Simulation summary

According to TM, orthorhombic TaNbWMo in Cmmm has a DOS near EF (about ±0.4 eV) of 0.764 states/eV per atom. At the DFT-r2SCAN level, PdNi8CuSn2 in P3m1 shows a formation energy per atom of 0.04 eV atom⁻¹. According to DFT-r2SCAN, cubic Pb2NbIrO6 in Fm-3m (at the lattice parameters of Ba2NbIrO6) has a calculated direct gap Eg,dir of 1.172 eV. At the MACE-MPA-0 (machine-learned potential) level, Ag3AsO3 in R3c shows an atomic volume of 14.7 A^3/atom. At the rVV10 level, MnGeI4 in C2/m shows a total magnetic moment per atom of 0.83 μB per atom. At the SevenNet-l3i5 (machine-learned potential) level, tetragonal Rb2TiBr5 in P4/mmm shows a bulk modulus of 10 GPa. At the SCAN+rVV10 level, tetragonal Al4SnSb2Se in I-42m (remark: doubtful) shows a conduction-band effective mass of 0.18 m_e. According to DFT-PBEsol, β-NiMn (-2% [001] uniaxial strain) has a DOS near EF (about ±0.2 eV) of 0.750 states/eV per atom, a ⟨vF⟩ of 3.377 10⁵ m/s, a near-EF spin polarization of -62.74 %, a largest atomic spin magnetic moment of 3.420 μB and a uniaxial stress (+ tensile, − compressive) of -0.331 GPa. According to r2SCAN+SOC, Pt5InGe in P4/mmm (+1.5% biaxial strain in the (001) plane) has a DOS near EF (about ±0.2 eV) of 0.513 states/eV per atom. According to MACE-MPA-0 (machine-learned potential), trigonal CrTi3C2N2 in P3m1 has a formation energy per atom of -0.73 eV atom⁻¹. According to AM05, orthorhombic Mo3Co3Ni2 in Pmm2 (remark: doubtful: it includes the strain energy of another functional's geometry) has a formation energy per atom of 0.12 eV atom⁻¹. According to r2SCAN+rVV10, trigonal Ni6SiC2F6 in P-31m has a ρ of 5.595 g/cc, an avg. NN distance rNN of 2.000 angstrom, a unit cell dimension a of 5.228 angstrom, a c lattice constant of 6.498 angstrom and a mean Ni-site bond distance (CN = 6) of 2.058 angstrom. At the DFT-PBEsol level, Mo2Co5Rh in Amm2 shows a unit cell dimension a of 4.083 angstrom, a lattice parameter b of 5.150 angstrom, a c lattice constant of 8.828 angstrom, a ρ of 10.55 g/cc and an avg. NN distance rNN of 2.486 angstrom. According to DFT-PBEsol, tetragonal Pt5Ag4 in I4/m has a DOS near EF (about ±0.2 eV) of 0.546 states/eV per atom. According to HSE06+D3(BJ), monoclinic TiTa2WS8 in P2/m has a formation energy per atom of -1.18 eV atom⁻¹. At the DFT-PBEsol level, orthorhombic CaAu5Si2 in Immm (-1% [010] uniaxial strain) shows a DOS near EF (about ±0.2 eV) of 0.319 states/eV per atom, an E_strained − E_unstrained of 0.887 meV/atom and a uniaxial stress (+ tensile, − compressive) of -1.542 GPa. According to r2SCAN+D3(BJ), Ta4SeS11 in Pm has a unit cell dimension a of 9.469 angstrom, a lattice parameter b of 3.394 angstrom, a c lattice constant of 9.821 angstrom, a ρ of 6.355 g/cc, an avg. NN distance rNN of 2.469 angstrom and an angle between the a and c axes of the conventional cell of 107.0 deg. At the HSE06+D3(BJ) level, triclinic C31H27NO in P1 ((100)-plane biaxial strain: -1.2%) shows a calculated Eg of 2.70 eV. According to PET-MAD-S 1.6 (machine-learned potential), MgAgAlTe3 in Cm has an isotropic shear modulus μ (Hill approximation) of 14.85 GPa, a Hill-averaged Young's modulus of 39.84 GPa, a ν_VRH of 0.341, an aggregate compressional wave velocity VP of 3.609 km s⁻¹, a transverse acoustic velocity vT in polycrystalline form of 1.772 km s⁻¹ and a Debye temperature derived from elastic moduli of 187.2 K. At the DFT-r2SCAN level, monoclinic Ga4NAs3 in Cm (at p = 2.5 GPa) shows a calculated Eg of 0.00 eV. At the DFT-HSE06 level, Zn2WMoN4 in P-6m2 shows a calculated Eg of 0.93 eV. At the DFT-r2SCAN level, trigonal YbCd2P2 in P-3m1 shows a formation energy per atom of -0.72 eV atom⁻¹. At the DFT-PBEsol level, Mn3Sn2Se2 in R-3m (spins ferromagnetic) shows a unit cell dimension a of 5.390 angstrom, a c lattice constant of 14.08 angstrom, a ρ of 7.877 g/cc and an avg. NN distance rNN of 2.447 angstrom. At the DFT-r2SCAN level, Al5P2AsSb2 in Imm2 shows an atomic volume of 24.3 A^3/atom. According to DFT-r2SCAN, rhombohedral SrZrSb2 in R-3m has a DOS near EF (about ±0.2 eV) of 0.191 states/eV per atom and a ⟨vF⟩ of 5.613 10⁵ m/s. According to DFT-HSE06, monoclinic Y3ScGa2Se6 in Cm ((100)-plane biaxial strain: +1.6%) has a calculated Eg of 0.00 eV. According to DFT-r2SCAN, Fe7Al2 in P-3m1 (at 5 GPa) has a total magnetic moment per atom of 1.81 μB per atom. At the WC level, orthorhombic Ti5MoFe6 in Immm (+3.6% [100] uniaxial strain) shows a total magnetic moment per atom of 0.13 μB per atom. According to DFT (LDA), cubic Nb6FeRh in Pm-3 has a DOS near EF (about ±0.2 eV) of 0.773 states/eV per atom. At the DFT-PBEsol level, tetragonal LuInAl2O6 in P4/mmm shows a formation energy per atom of -2.54 eV atom⁻¹. According to DFT-r2SCAN, cubic CaIn in Pm-3m has an atomic volume of 28.4 A^3/atom. At the PBEsol+DMFT level, rhombohedral AuRhO2 in R-3m (+3.6% [1-100]/[0001] shear strain) shows a calculated Eg of 0.90 eV.